DFT results

- ordered Mg0.2Cd0.6Zn0.2S0.6Se0.4 (space group Cm, no. 8), Cm order with 42% unlike pairs: HISS (remark: doubtful: it includes the strain energy of another functional's geometry) E_rel (reference: Cm ordering, 37% unlike pairs) -11.20 meV/atom